amorphous 3:1:2 indium-gallium-zinc oxide, O atom (of those within 4 Å) whose 1s level changes most at an O vacancy (charge +2) by r2SCAN (remark: such values missed their lab check; a learned potential made the glass; some sites include a lasting rearrangement of the glass) → size of the quadrupole coupling C_Q of ¹⁷O (mean over the 3 sites where it's bonded to 3 In) 5.17 MHz, size of the quadrupole coupling C_Q of ¹⁷O (mean over the 3 sites where it's bonded to 1 In, 1 Ga and 1 Zn) 3.60 MHz
amorphous InGaZnO4, O atom (of those within 4 Å) whose 1s level changes most at an O vacancy (charge +2) by LAK on r²SCAN geometries (remark: such values missed their lab check; a learned potential made the glass; some sites include a lasting rearrangement of the glass) → size of the quadrupole coupling C_Q of ¹⁷O (mean over the 9 sites where it's bonded to 2 In, 1 Ga and 1 Zn) 2.74 MHz, average absolute ¹⁷O quadrupole coupling constant C_Q for the 6 sites where O is bonded to 3 In and 1 Ga 2.79 MHz, average absolute ¹⁷O quadrupole coupling constant C_Q for the 4 sites where O is bonded to 3 In and 1 Zn 2.39 MHz, average absolute ¹⁷O quadrupole coupling constant C_Q for the 6 sites where O is bonded to 1 In and 2 Ga 5.23 MHz, size of the quadrupole coupling C_Q of ¹⁷O (mean over the 6 sites where it's bonded to 1 In, 1 Ga and 1 Zn) 5.00 MHz, size of the quadrupole coupling C_Q of ¹⁷O (mean over the 9 sites where it's bonded to 1 In, 1 Ga and 2 Zn) 2.61 MHz
amorphous 1:2:1 indium-gallium-zinc oxide, hydroxyl's O at interstitial H (charge -1; with two electrons trapped on metals) by HSE06 on r²SCAN geometries (remark: such values missed their lab check; a learned potential made the glass; some sites may ionize in a larger cell; most sites include a lasting rearrangement of the glass; most sites are probably less stable than at charge +1) → site-averaged magnitude of C_Q for ¹⁷O (16 sites) 5.85 MHz, ¹⁷O C_Q magnitude (min of 16 sites) 3.84 MHz, upper end of the range of ¹⁷O C_Q magnitudes across 16 sites 7.77 MHz, site-to-site variation in the absolute ¹⁷O quadrupole coupling constant C_Q (1σ, 16 sites) 1.07 MHz, average absolute ¹⁷O quadrupole coupling constant C_Q for the 3 sites where O is bonded to 1 Ga and 1 Zn 6.61 MHz, average absolute ¹⁷O quadrupole coupling constant C_Q for the 5 sites where O is bonded to 1 In and 1 Ga 5.62 MHz
amorphous In-Ga-Zn oxide (In:Ga:Zn = 1:3:2), O atom (of those within 4 Å) whose 1s level changes most at an O vacancy (charge +2) by HSE06 on r²SCAN geometries (remark: such values missed their lab check; a learned potential made the glass; some sites include a lasting rearrangement of the glass) → site-averaged magnitude of C_Q for ¹⁷O (19 sites) 4.48 MHz, ¹⁷O C_Q magnitude (min of 19 sites) 1.90 MHz, upper end of the range of ¹⁷O C_Q magnitudes across 19 sites 6.62 MHz, site-to-site variation in the absolute ¹⁷O quadrupole coupling constant C_Q (1σ, 19 sites) 1.31 MHz, average absolute ¹⁷O quadrupole coupling constant C_Q for the 5 sites where O is bonded to 2 Ga and 1 Zn 4.80 MHz, size of the quadrupole coupling C_Q of ¹⁷O (mean over the 3 sites where it's bonded to 3 Ga) 5.14 MHz
amorphous 4:2:3 indium-gallium-zinc oxide, O atom (of those within 4 Å) whose 1s level changes most at an O vacancy holding one H (charge -1; with two electrons trapped on metals) by HSE06 on r²SCAN geometries (remark: such values missed their lab check; a learned potential made the glass; most sites may ionize in a larger cell; some sites include a lasting rearrangement of the glass; most sites are probably less stable than at charge +1) → site-averaged magnitude of C_Q for ¹⁷O (15 sites) 4.06 MHz, ¹⁷O C_Q magnitude (min of 15 sites) 1.85 MHz, upper end of the range of ¹⁷O C_Q magnitudes across 15 sites 5.80 MHz, site-to-site variation in the absolute ¹⁷O quadrupole coupling constant C_Q (1σ, 15 sites) 1.31 MHz
amorphous indium gallium oxide with an atomic In:Ga ratio of 1:5, hydroxyl's O at interstitial H (charge -1; with two electrons trapped on metals) by LAK on r²SCAN geometries (remark: such values missed their lab check; a learned potential made the glass; some sites include a lasting rearrangement of the glass; most sites are probably less stable than at charge +1) → site-averaged magnitude of C_Q for ¹⁷O (8 sites) 5.91 MHz, ¹⁷O C_Q magnitude (min of 8 sites) 4.32 MHz, upper end of the range of ¹⁷O C_Q magnitudes across 8 sites 7.10 MHz, site-to-site variation in the absolute ¹⁷O quadrupole coupling constant C_Q (1σ, 8 sites) 0.94 MHz
amorphous Ga2O3 (a-Ga2O3), O atom (of those within 4 Å) whose 1s level changes most at an O vacancy (charge 0) by HSE06 on r²SCAN geometries (remark: such values missed their lab check; a learned potential made the glass; some sites include a lasting rearrangement of the glass) → site-averaged magnitude of C_Q for ¹⁷O (17 sites) 5.52 MHz, ¹⁷O C_Q magnitude (min of 17 sites) 3.40 MHz, upper end of the range of ¹⁷O C_Q magnitudes across 17 sites 7.45 MHz, site-to-site variation in the absolute ¹⁷O quadrupole coupling constant C_Q (1σ, 17 sites) 1.07 MHz, size of the quadrupole coupling C_Q of ¹⁷O (mean over the 12 sites where it's bonded to 3 Ga) 6.03 MHz, size of the quadrupole coupling C_Q of ¹⁷O (mean over the 3 sites where it's bonded to 4 Ga) 3.76 MHz
amorphous In-Zn oxide (In:Zn = 1:1), hydroxyl's O at interstitial H (charge +1) by r2SCAN (remark: such values missed their lab check; a learned potential made the glass; some sites aren't minima in HSE06; most sites include a lasting rearrangement of the glass) → average absolute ¹⁷O quadrupole coupling constant C_Q for the 3 sites where O is bonded to 1 In and 2 Zn 5.65 MHz, size of the quadrupole coupling C_Q of ¹⁷O (mean over the 3 sites where it's bonded to 3 Zn) 3.80 MHz
amorphous 4:1:1 indium-gallium-zinc oxide, hydroxyl's O at interstitial H (charge -1; with two electrons trapped on metals) by LAK on r²SCAN geometries (remark: such values missed their lab check; a learned potential made the glass; some sites may ionize in a larger cell; some sites aren't minima in HSE06; some sites include a lasting rearrangement of the glass; most sites are probably less stable than at charge +1) → site-averaged magnitude of C_Q for ¹⁷O (16 sites) 5.65 MHz, ¹⁷O C_Q magnitude (min of 16 sites) 3.08 MHz, upper end of the range of ¹⁷O C_Q magnitudes across 16 sites 7.46 MHz, site-to-site variation in the absolute ¹⁷O quadrupole coupling constant C_Q (1σ, 16 sites) 1.23 MHz, size of the quadrupole coupling C_Q of ¹⁷O (mean over the 3 sites where it's bonded to 2 In) 5.43 MHz, average absolute ¹⁷O quadrupole coupling constant C_Q for the 3 sites where O is bonded to 2 In and 1 Zn 4.33 MHz
amorphous 2:1:3 indium-gallium-zinc oxide, O atom (of those within 4 Å) whose 1s level changes most at an O vacancy (charge 0) by r2SCAN (remark: such values missed their lab check; a learned potential made the glass; some sites may ionize in a larger cell; some sites include a lasting rearrangement of the glass) → site-averaged magnitude of C_Q for ¹⁷O (8 sites) 3.74 MHz, ¹⁷O C_Q magnitude (min of 8 sites) 1.84 MHz, upper end of the range of ¹⁷O C_Q magnitudes across 8 sites 5.34 MHz, site-to-site variation in the absolute ¹⁷O quadrupole coupling constant C_Q (1σ, 8 sites) 1.36 MHz
amorphous 1:1:2 indium-gallium-zinc oxide, O atom (of those within 4 Å) whose 1s level changes most at an O vacancy holding one H (charge -1; with two electrons trapped on metals) by LAK on r²SCAN geometries (remark: such values missed their lab check; a learned potential made the glass; most sites may ionize in a larger cell; most sites include a lasting rearrangement of the glass; most sites are probably less stable than at charge +1) → site-averaged magnitude of C_Q for ¹⁷O (13 sites) 3.42 MHz, ¹⁷O C_Q magnitude (min of 13 sites) 1.78 MHz, upper end of the range of ¹⁷O C_Q magnitudes across 13 sites 5.12 MHz, site-to-site variation in the absolute ¹⁷O quadrupole coupling constant C_Q (1σ, 13 sites) 1.12 MHz
amorphous gallium zinc oxide with an atomic Ga:Zn ratio of 1:5, O atom (of those within 4 Å) whose 1s level changes most at an O vacancy holding one H (charge +1) by HSE06 on r²SCAN geometries (remark: such values missed their lab check; a learned potential made the glass; some sites include a lasting rearrangement of the glass) → site-averaged magnitude of C_Q for ¹⁷O (6 sites) 4.16 MHz, ¹⁷O C_Q magnitude (min of 6 sites) 2.02 MHz, upper end of the range of ¹⁷O C_Q magnitudes across 6 sites 6.31 MHz, site-to-site variation in the absolute ¹⁷O quadrupole coupling constant C_Q (1σ, 6 sites) 1.76 MHz
amorphous indium gallium oxide with an atomic In:Ga ratio of 2:1, hydroxyl's O at interstitial H (charge -1; with two electrons trapped on metals) by HSE06 on r²SCAN geometries (remark: such values missed their lab check; a learned potential made the glass; some sites may ionize in a larger cell; some sites aren't minima in HSE06; some sites include a lasting rearrangement of the glass; most sites are probably less stable than at charge +1) → site-averaged magnitude of C_Q for ¹⁷O (8 sites) 4.94 MHz, ¹⁷O C_Q magnitude (min of 8 sites) 3.59 MHz, upper end of the range of ¹⁷O C_Q magnitudes across 8 sites 6.79 MHz, site-to-site variation in the absolute ¹⁷O quadrupole coupling constant C_Q (1σ, 8 sites) 1.26 MHz
amorphous 1:1:4 indium-gallium-zinc oxide, O atom (of those within 4 Å) whose 1s level changes most at an O vacancy holding one H (charge +1) by r2SCAN (remark: such values missed their lab check; a learned potential made the glass; some sites include a lasting rearrangement of the glass) → size of the quadrupole coupling C_Q of ¹⁷O (mean over the 3 sites where it's bonded to 4 Zn) 1.69 MHz
amorphous In-Zn oxide (In:Zn = 1:3), O atom (of those within 4 Å) whose 1s level changes most at an O vacancy holding one H (charge +1) by r2SCAN (remark: such values missed their lab check; a learned potential made the glass; some sites aren't minima in HSE06; some sites include a lasting rearrangement of the glass) → site-averaged magnitude of C_Q for ¹⁷O (12 sites) 3.26 MHz, ¹⁷O C_Q magnitude (min of 12 sites) 1.16 MHz, upper end of the range of ¹⁷O C_Q magnitudes across 12 sites 5.04 MHz, site-to-site variation in the absolute ¹⁷O quadrupole coupling constant C_Q (1σ, 12 sites) 1.10 MHz
amorphous In-Ga oxide (In:Ga = 3:1), hydroxyl's O at interstitial H (charge -1; with two electrons trapped on metals) by HSE06 on r²SCAN geometries (remark: such values missed their lab check; a learned potential made the glass; most sites may ionize in a larger cell; some sites aren't minima in HSE06; some sites include a lasting rearrangement of the glass; most sites are probably less stable than at charge +1) → site-averaged magnitude of C_Q for ¹⁷O (15 sites) 5.57 MHz, ¹⁷O C_Q magnitude (min of 15 sites) 1.40 MHz, upper end of the range of ¹⁷O C_Q magnitudes across 15 sites 7.36 MHz, site-to-site variation in the absolute ¹⁷O quadrupole coupling constant C_Q (1σ, 15 sites) 1.48 MHz, size of the quadrupole coupling C_Q of ¹⁷O (mean over the 6 sites where it's bonded to 2 In) 6.17 MHz, size of the quadrupole coupling C_Q of ¹⁷O (mean over the 5 sites where it's bonded to 3 In) 4.25 MHz
amorphous 10:1:1 indium-gallium-zinc oxide, hydroxyl's O at interstitial H (charge +1) by LAK on r²SCAN geometries (remark: such values missed their lab check; a learned potential made the glass; some sites aren't minima in HSE06; some sites include a lasting rearrangement of the glass) → size of the quadrupole coupling C_Q of ¹⁷O (mean over the 7 sites where it's bonded to 3 In) 5.49 MHz
amorphous In-Ga-Zn oxide (In:Ga:Zn = 1:4:1), O atom (of those within 4 Å) whose 1s level changes most at an O vacancy holding one H (charge +1) by r2SCAN (remark: such values missed their lab check; a learned potential made the glass; some sites include a lasting rearrangement of the glass) → site-averaged magnitude of C_Q for ¹⁷O (6 sites) 4.82 MHz, ¹⁷O C_Q magnitude (min of 6 sites) 3.81 MHz, upper end of the range of ¹⁷O C_Q magnitudes across 6 sites 6.12 MHz, site-to-site variation in the absolute ¹⁷O quadrupole coupling constant C_Q (1σ, 6 sites) 0.83 MHz
amorphous 2:1:1 indium-gallium-zinc oxide, O atom (of those within 4 Å) whose 1s level changes most at an O vacancy (charge +2) by LAK on r²SCAN geometries (remark: such values missed their lab check; a learned potential made the glass; some sites aren't minima in HSE06; some sites include a lasting rearrangement of the glass) → site-averaged magnitude of C_Q for ¹⁷O (26 sites) 3.42 MHz, ¹⁷O C_Q magnitude (min of 26 sites) 0.49 MHz, upper end of the range of ¹⁷O C_Q magnitudes across 26 sites 5.99 MHz, site-to-site variation in the absolute ¹⁷O quadrupole coupling constant C_Q (1σ, 26 sites) 1.34 MHz, average absolute ¹⁷O quadrupole coupling constant C_Q for the 3 sites where O is bonded to 2 In and 1 Ga 4.85 MHz, size of the quadrupole coupling C_Q of ¹⁷O (mean over the 3 sites where it's bonded to 2 In, 1 Ga and 1 Zn) 3.36 MHz
amorphous 2:1:2 indium-gallium-zinc oxide, O atom (of those within 4 Å) whose 1s level changes most at an O vacancy holding one H (charge +1) by HSE06 on r²SCAN geometries (remark: such values missed their lab check; a learned potential made the glass; some sites include a lasting rearrangement of the glass) → site-averaged magnitude of C_Q for ¹⁷O (12 sites) 3.23 MHz, ¹⁷O C_Q magnitude (min of 12 sites) 1.59 MHz, upper end of the range of ¹⁷O C_Q magnitudes across 12 sites 6.26 MHz, site-to-site variation in the absolute ¹⁷O quadrupole coupling constant C_Q (1σ, 12 sites) 1.34 MHz
amorphous indium zinc oxide with an atomic In:Zn ratio of 5:1, O atom (of those within 4 Å) whose 1s level changes most at interstitial H (charge -1) by LAK on r²SCAN geometries (remark: such values missed their lab check; a learned potential made the glass; some sites include a lasting rearrangement of the glass; most sites probably have a lower form) → site-averaged magnitude of C_Q for ¹⁷O (8 sites) 2.94 MHz, ¹⁷O C_Q magnitude (min of 8 sites) 1.63 MHz, upper end of the range of ¹⁷O C_Q magnitudes across 8 sites 5.27 MHz, site-to-site variation in the absolute ¹⁷O quadrupole coupling constant C_Q (1σ, 8 sites) 1.30 MHz, size of the quadrupole coupling C_Q of ¹⁷O (mean over the 3 sites where it's bonded to 3 In) 4.06 MHz, average absolute ¹⁷O quadrupole coupling constant C_Q for the 3 sites where O is bonded to 3 In and 1 Zn 2.46 MHz
amorphous 1:3:6 indium-gallium-zinc oxide, hydroxyl's O at an O vacancy holding two H (charge +2) by LAK on r²SCAN geometries (remark: such values missed their lab check; a learned potential made the glass; some sites aren't minima in HSE06; some sites include a lasting rearrangement of the glass) → site-averaged magnitude of C_Q for ¹⁷O (4 sites) 6.13 MHz, ¹⁷O C_Q magnitude (min of 4 sites) 4.61 MHz, upper end of the range of ¹⁷O C_Q magnitudes across 4 sites 7.19 MHz, site-to-site variation in the absolute ¹⁷O quadrupole coupling constant C_Q (1σ, 4 sites) 1.15 MHz
amorphous 5:1:6 indium-gallium-zinc oxide, hydroxyl's O at interstitial H (charge -1; with two electrons trapped on metals) by HSE06 on r²SCAN geometries (remark: such values missed their lab check; a learned potential made the glass; most sites may ionize in a larger cell; some sites aren't minima in HSE06; most sites include a lasting rearrangement of the glass; most sites are probably less stable than at charge +1) → average absolute ¹⁷O quadrupole coupling constant C_Q for the 4 sites where O is bonded to 1 In and 2 Zn 5.16 MHz
amorphous 3:2:1 indium-gallium-zinc oxide, O atom (of those within 4 Å) whose 1s level changes most at interstitial H (charge -1) by r2SCAN (remark: such values missed their lab check; a learned potential made the glass; some sites aren't minima in HSE06; some sites include a lasting rearrangement of the glass; most sites probably have a lower form) → site-averaged magnitude of C_Q for ¹⁷O (7 sites) 3.98 MHz, ¹⁷O C_Q magnitude (min of 7 sites) 1.99 MHz, upper end of the range of ¹⁷O C_Q magnitudes across 7 sites 6.87 MHz, site-to-site variation in the absolute ¹⁷O quadrupole coupling constant C_Q (1σ, 7 sites) 1.76 MHz